Calculated properties

Task: estimate the DFT (r2SCAN) result for the (111) surface plane of Cu3Au-type Ni$_{3}$Sn (outermost layer Ni$_{3}$Sn, subsurface Ni$_{3}$Sn).
Answer: outward relaxation of surface Sn atoms relative to the slab center 0.22 Å and outward relaxation of surface Ni atoms relative to the slab center -0.11 Å

Task: estimate the DFT (r2SCAN) result for the (10$\bar{1}$0) surface plane of GdCuGe (P6$_{3}$/mmc) (outermost layer half a plane of Gd, subsurface CuGe).
Answer: outward relaxation of surface Gd atoms relative to the slab center -0.25 Å

Task: estimate the r2SCAN+rVV10 result for the (011) surface plane of CdC$_{6}$O$_{4}$Cl$_{2}$·3H$_{2}$O (C2/c) (outermost layer O (out of OH), subsurface H (out of OH) and Cl).
Answer: outward relaxation of surface O atoms relative to the slab center -0.08 Å

Task: estimate the DFT (r2SCAN) result for the (110) surface plane of BeS (P4$_{2}$/mnm) (outermost layer half a plane of Be$_{2}$S$_{2}$, subsurface Be).
Answer: outward relaxation of surface Be atoms relative to the slab center -0.54 Å and outward relaxation of surface S atoms relative to the slab center -0.03 Å

Task: estimate the r2SCAN+rVV10 result for the (11-20) surface of Cd4SeS3 (R3m) (ending in Cd4SeS3 over Cd4SeS3).
Answer: outward relaxation of surface Se atoms relative to the slab center 0.42 Å and outward relaxation of surface S atoms relative to the slab center 0.09 Å

Q: What does DFT (r2SCAN) give for the (0001) surface of Ba10Al3Ge7 (P63/mcm) (ending in half a plane of Ba over 3 Ba)?
A: The outward relaxation of surface Ba atoms relative to the slab center is -0.41 Å.

Task: estimate the DFT (r2SCAN) result for the (110) surface plane of TlFe$_{2}$Se$_{2}$ (Cmcm) (outermost layer Se, subsurface Tl).
Answer: outward relaxation of surface Se atoms relative to the slab center 0.14 Å

Q: What does r2SCAN+rVV10 give for the (001) surface plane of Cs$_{2}$DyCl$_{5}$ (Pnma) (outermost layer Cs, subsurface Cl and 2 Cl)?
A: The outward relaxation of surface Cs atoms relative to the slab center is -0.16 Å.

Task: estimate the r2SCAN+rVV10 result for the (001) surface plane of Bi$_{3}$O$_{2}$S$_{3}$ (I4/mmm) (outermost layer S, subsurface Bi).
Answer: outward relaxation of surface S atoms relative to the slab center -0.03 Å

Q: What does r2SCAN+rVV10 give for the (221) surface plane of In$_{2}$Sn$_{2}$S$_{3}$ (C2/c) (outermost layer S, subsurface S and In$_{4}$Sn$_{4}$S$_{2}$)?
A: The outward relaxation of surface S atoms relative to the slab center is -0.11 Å.

Q: What does DFT (r2SCAN) give for the (11$\bar{2}$1) surface plane of LaRh$_{3}$Si$_{2}$ (P6/mmm) (outermost layer half a plane of Rh, subsurface LaRh$_{2}$Si$_{2}$)?
A: The outward relaxation of surface Rh atoms relative to the slab center is -0.44 Å.

Task: estimate the DFT (r2SCAN) result for the (10$\bar{1}$) surface plane of TaVO$_{5}$ (P2$_{1}$/c) (outermost layer O, subsurface O, O, V, V, O and TaO$_{3}$).
Answer: outward relaxation of surface O atoms relative to the slab center 0.12 Å

Task: estimate the DFT (r2SCAN) result for the (0001) surface plane of CaNi$_{2}$Si (P6$_{3}$/mmc) (outermost layer half a plane of Ca, subsurface Ni).
Answer: outward relaxation of surface Ca atoms relative to the slab center -0.34 Å

Q: What does DFT (r2SCAN) give for the (001) surface of Ca3Au (Pnma) (ending in Au over Ca)?
A: The outward relaxation of surface Au atoms relative to the slab center is -1.10 Å.

Task: estimate the r2SCAN+rVV10 result for the (010) surface of Cu2SiTe3 (Imm2) (ending in CuTe over SiTe).
Answer: outward relaxation of surface Cu atoms relative to the slab center -0.57 Å and outward relaxation of surface Te atoms relative to the slab center 0.10 Å

Task: estimate the DFT (r2SCAN) result for the (021) surface plane of Y$_{2}$Mg (Cmcm) (outermost layer Mg, subsurface Y).
Answer: outward relaxation of surface Mg atoms relative to the slab center -0.02 Å

Task: estimate the DFT (r2SCAN) result for the (110) surface of EuCu4Al8 (I4/mmm) (ending in half a plane of EuCu2 over 2 Al).
Answer: outward relaxation of surface Cu atoms relative to the slab center -0.33 Å and outward relaxation of surface Eu atoms relative to the slab center 0.12 Å

Q: What does DFT (r2SCAN) give for the (101) surface of CuAuAl4 (P4/mmm) (ending in Al over Al and CuAu)?
A: The outward relaxation of surface Al atoms relative to the slab center is -0.15 Å.

Task: estimate the r2SCAN+rVV10 result for the (010) surface plane of Cd(H$_{2}$PO$_{3}$)$_{2}$·H$_{2}$O (P$\bar{1}$) (outermost layer H, subsurface O).
Answer: outward relaxation of surface H atoms relative to the slab center 0.04 Å

Task: estimate the DFT (r2SCAN) result for the (001) surface plane of La$_{2}$N$_{2}$Se (C2/c) (outermost layer N, subsurface La).
Answer: outward relaxation of surface N atoms relative to the slab center -0.52 Å

Q: What does DFT (r2SCAN) give for the (112) surface plane of Cu$_{3}$Nb$_{2}$O$_{8}$ (P$\bar{1}$) (outermost layer O, subsurface O)?
A: The outward relaxation of surface O atoms relative to the slab center is 0.12 Å.

Task: estimate the DFT (r2SCAN) result for the (10$\bar{1}$2) surface plane of YCuSi (P6$_{3}$/mmc) (outermost layer CuSi, subsurface 2 Y).
Answer: outward relaxation of surface Cu atoms relative to the slab center -0.81 Å and outward relaxation of surface Si atoms relative to the slab center -0.31 Å

Q: What does DFT (r2SCAN) give for the (0001) surface of Mg4PdAu3 (R-3m) (ending in half a plane of Au over Mg, Au and Mg)?
A: The outward relaxation of surface Au atoms relative to the slab center is -0.39 Å.

Q: What does r2SCAN+rVV10 give for the (01$\bar{1}$5) surface plane of Ge$_{2}$Se$_{3}$ (R$\bar{3}$m) (outermost layer half a plane of Ge$_{2}$Se, subsurface Se)?
A: The outward relaxation of surface Se atoms relative to the slab center is 0.51 Å.